r²SCAN gives La4N3H [Cmmm] an E_f of -1.29 eV per atom.

r²SCAN+rVV10 gives Bi3SbSe6 [P2_1/m] an E_f of -0.38 eV per atom.

r²SCAN predicts that CuGeAsS [R3m] has an E_f of -0.26 eV per atom.

rev-vdW-DF2 predicts that Nb3AlC2 [P6_3/mmc] has an E_f of -0.62 eV per atom.

r²SCAN predicts that Hg3SeS2 [Imm2] has an E_f of -0.22 eV per atom.

r²SCAN+rVV10 predicts that CsAg3Se2 [C2/m] has an E_f of -0.53 eV per atom.

GGA-PBEsol predicts that RbOs2O6 beta-pyrochlore has an E_f of -1.28 eV per atom.

HSE predicts that YMoN3 [C2/c] has an E_f of -0.94 eV per atom.

r²SCAN predicts that CuCd2AlSe4 [I-4] has an E_f of -0.76 eV per atom.

r²SCAN+rVV10 predicts that Ag2HgSiSe2S2 [Pmn2_1] has an E_f of -0.35 eV per atom.

r²SCAN predicts that Zr10RhSb5 [I422] has an E_f of -0.78 eV per atom.

r²SCAN gives BiSnSbO6 [P312] an E_f of -1.60 eV per atom.